DFT results

We ran rev-vdW-DF2 on CHOH adsorbed on Al-terminated θ-CuAl2(001) and found that its net Bader charge on the adsorbate is -1.55 e, its work function change on adsorption (one adsorbate per 1.46 nm²) is -0.25 eV and its highest harmonic wavenumber of the adsorbate is 3551 cm-1.
When F<sub>2</sub> on hydroxylated α-quartz SiO<sub>2</sub>(0001) with 9.7 geminal (Q2) silanols per nm² (adsorbed as the whole molecule, 0.70 per square nanometre) is calculated with r2SCAN+rVV10 (remark: at best metastable, as a reacted form is lower in r2SCAN+rVV10), the net Bader charge on the adsorbate is -0.04 e and the vacuum level shift on adsorption is 0.01 eV.
When CH<sub>4</sub>/α-MoO<sub>3</sub>(010) (clean surface) (adsorbed as the whole molecule, 0.77 per square nanometre) is calculated with r2SCAN+rVV10, the net Bader charge on the adsorbate is 0.01 e and the vacuum level shift on adsorption is -0.07 eV.
We ran r2SCAN+rVV10 on CH<sub>2</sub>F<sub>2</sub> on θ = 0.25 ML O (hcp hollows, 2×2) on Ru(0001) (adsorbed as the whole molecule, 0.99 per square nanometre) and found that its net Bader charge on the adsorbate is 0.00 e and its work function change on adsorption is -0.19 eV.
We ran r2SCAN+rVV10 on tBuNH2 adsorbed on fluorinated monoclinic HfO2(-111), with 18.3 F per nm² (coverage 0.76 per nm², intact) (remark: the surface is metastable, as it has a lower form; a bond of the surface opens) and found that its net Bader charge on the adsorbate is 0.18 e and its vacuum level shift on adsorption is -1.10 eV.
When CCHCO* on Co(0001) is calculated with rev-vdW-DF2, the net Bader charge on the adsorbate is -1.08 e, the work function change on adsorption (one adsorbate per 0.85 nm²) is -0.05 eV and the highest harmonic wavenumber of the adsorbate is 3022 cm-1.
We ran rev-vdW-DF2 on CHCHCHCCH adsorbed on Si-terminated NiSi2(111) and found that its net Bader charge on the adsorbate is -2.24 e, its work function change on adsorption (one adsorbate per 1.15 nm²) is -0.37 eV and its highest harmonic wavenumber of the adsorbate is 3031 cm-1.
We ran rev-vdW-DF2 on Al/Ir-terminated IrAl(110) with adsorbed CH<sub>2</sub>CHCHC and found that its net Bader charge on the adsorbate is -0.93 e, its work function change on adsorption (one adsorbate per 1.02 nm²) is -0.51 eV and its highest harmonic wavenumber of the adsorbate is 3105 cm-1.
We ran rev-vdW-DF2 on Al(CH3)Cp adsorbed on Al/Ni-terminated NiAl(110) and found that its net Bader charge on the adsorbate is 0.44 e, its work function change on adsorption (one adsorbate per 0.94 nm²) is -0.45 eV and its highest harmonic wavenumber of the adsorbate is 3128 cm-1.
When a SiIN(CH<sub>3</sub>)<sub>2</sub> surface species on C54-TiSi<sub>2</sub>(131) with Si and Ti in the outermost layer (axis lengths a < b < c) is calculated with rev-vdW-DF2 (remark: a bond is so stretched that an adsorbate may be little more than its pieces; some starts fell apart, so it may be short-lived), the net Bader charge on the adsorbate is -0.69 e, the work function change on adsorption (one adsorbate per 1.11 nm²) is -0.17 eV and the highest harmonic wavenumber of the adsorbate is 3022 cm-1.
When MoCl<sub>5</sub> on pristine freestanding graphene (adsorbed as the whole molecule, 0.77 per square nanometre) is calculated with r2SCAN+rVV10, the net Bader charge on the adsorbate is -0.37 e, the work function change on adsorption is 1.38 eV and the magnitude of the adsorbate's Hirshfeld spin moment is 1.38 μB.
When HF adsorbed on bare Cu(110) (coverage 0.93 per nm², intact) is calculated with r2SCAN+rVV10, the net Bader charge on the adsorbate is -0.08 e and the work function change on adsorption is 0.15 eV.